Computed values

We ran HSE12+SOC on Ca2PtGaN [P4/mmm] and found that its lowest Γ-point phonon frequency excluding acoustic modes (imaginary reported as negative) is -37.46 cm⁻¹. When Hg2Zn3S5 [R3m, rhombohedral] is calculated with r2SCAN meta-GGA, the lowest Γ-point phonon frequency excluding acoustic modes (imaginary reported as negative) is 17.62 cm⁻¹, the lattice thermal conductivity perpendicular to the c axis at 300 K is 1.543 W m⁻¹ K⁻¹ and the orientation-averaged phonon thermal conductivity at 300 K for isotopically pure material is 1.160 W m⁻¹ K⁻¹. When Ba2LaRuO6 [R-3, rhombohedral] is calculated with HSE06 hybrid DFT (remark: not the ground state; doubtful: two programs disagree under PBEsol), the lowest Γ-point phonon frequency excluding acoustic modes (imaginary reported as negative) is 35.16 cm⁻¹. We ran SevenNet-0 (machine-learned potential) on BaMgAlSn2 [I-4m2, tetragonal] and found that its lowest Γ-point phonon frequency excluding acoustic modes (imaginary reported as negative) is 38.73 cm⁻¹. When In3Al2GaSb6 [P31m] (-0.75% biaxial strain in the (0001) plane) is calculated with SevenNet-0 (machine-learned potential), the lowest Γ-point phonon frequency excluding acoustic modes (imaginary reported as negative) is 42.82 cm⁻¹. We ran PET-MAD-S 1.6 (machine-learned potential) on Ta3NbN4 [P-6m2, hexagonal] and found that its lowest Γ-point phonon frequency excluding acoustic modes (imaginary reported as negative) is 97.96 cm⁻¹. When SrTa2O6 [C2/m, monoclinic] (under +1.2% shear between [100] and [010]) is calculated with r2SCAN meta-GGA, the lowest Γ-point phonon frequency excluding acoustic modes (imaginary reported as negative) is 105.7 cm⁻¹, the orientationally averaged electronic relative permittivity εr,∞ is 3.613 and the mean long-wavelength refractive index is 1.901. We ran PET-OMat-S (machine-learned potential) on Ti2Rh4SiGe [Cmmm, orthorhombic] (+0.75% (001) biaxial strain) and found that its lowest Γ-point phonon frequency excluding acoustic modes (imaginary reported as negative) is -35.61 cm⁻¹.